{"formula": "BeZnHg3Te5", "sg": "Pm", "case": "biaxially strained by -1% in the (001) plane", "xc": "HSE06", "calculated band gap [eV]": 0.8}
{"formula": "AsTe", "sg": "Fm-3m", "case": "+3.6% shear strain between [001] and [110]", "xc": "PET-OMat-S (machine-learned potential)", "energy relative to the unstrained cell [meV/atom]": 1.013, "shear stress [GPa]": 0.318}
{"formula": "OsTlBr6", "sg": "R-3m", "case": "ε = +1.5% along [11-20], all other strain components zero", "xc": "r2SCAN", "magnetic moment [μB per atom]": 0.0}
{"formula": "Rb2ZnCl2Br2", "sg": "I4/mmm", "xc": "HSE06", "calculated smallest direct gap [eV]": 4.385}